r²SCAN+rVV10 gives the reaction Ge-Se + HF → Ge-F + H-Se of one molecule with one Ge-Se bond in amorphous phase of GeSe (one bond chosen for product stability, 2.4 Å long, coordination 4 Se at the attacked Ge and 2 Ge at the leaving Se, angle at that Se 94°) (remark: a learned potential made the glass) a calculated Γ-point band gap of the cell before the molecule is introduced of 0.94 eV, a calculated Γ-point band gap of the supercell in the pre-reaction complex of 0.94 eV, a calculated gamma-point energy gap of the simulation cell at the TS geometry of 1.02 eV and a calculated Eg(Γ) of the product cell of 0.93 eV.
PBE0-D3(BJ) on r²SCAN+rVV10 geometries predicts that the reaction Si-H + HCl → Si-Cl + H2 of one molecule with one Si-H bond in H12Si108 model of a-Si:H with 10% H (one 1.49 Å Si–H bond picked for a low transition state, attacked Si bonded to H at 1.49 Å and Si at 2.40, 2.44 and 2.47 Å, leaving H bonded to 1 Si) (remark: a learned potential made the glass; the highest of 2 saddles; a higher saddle may lie on the way) has a calculated gamma-point energy gap of the simulation cell at the TS geometry of 2.17 eV.
PBE0-D3(BJ) on r²SCAN+rVV10 geometries predicts that the reaction Zn-O + H2 → Zn-H + H-O of one molecule with one Zn-O bond in amorphous InGaZnO4 (at one 2.05 Å bond picked for a low transition state, with the attacked Zn bonded to 4 O, and the leaving O to 2 Ga and 2 Zn at angles of 99°, 113° and 126° to the bond) (remark: a learned potential made the glass; reducing the cations instead may be far more favourable) has a calculated gamma-point energy gap of the simulation cell at the TS geometry of 3.37 eV and a calculated Eg(Γ) of the product cell of 3.28 eV.
PBE0-D3(BJ) on r²SCAN+rVV10 geometries gives the reaction La-O + CH3OH → La-OCH3 + H-O of one molecule with one La-O bond in amorphous phase of La2Si2O7 (one representative site: d(La–O) = 2.64 Å, attacked La neighbors 8 O, leaving O neighbors 1 Si + 3 La, ∠La–O–X = 94°, 98°, 113° from this bond) (remark: a learned potential made the glass) a calculated Γ-point band gap of the cell before the molecule is introduced of 6.96 eV, a calculated Γ-point band gap of the supercell in the pre-reaction complex of 7.00 eV, a calculated gamma-point energy gap of the simulation cell at the TS geometry of 6.42 eV and a calculated Eg(Γ) of the product cell of 6.55 eV.